Simulation summary

According to rev-vdW-DF2, CH3C(C)CC(CH3)CHO on the (10-11) surface of ruthenium has a shortest C–Ru bond length between adsorbate and surface of 2.05 Å, a shortest H–Ru bond length between adsorbate and surface of 1.93 Å, a shortest O–Ru bond length between adsorbate and surface of 2.13 Å, a max. C-C bond length (adsorbate) of 1.50 Å, an internal C-H bond length of the adsorbate of 1.17 Å and an internal C-O bond length of the adsorbate of 1.38 Å.

At the rev-vdW-DF2 level, trifluoroacetylacetone (enol) adsorbed on bare RuAl(110) (coverage 1.00 per nm², intact) shows a shortest bond from adsorbate C to surface Ru of 2.15 Å.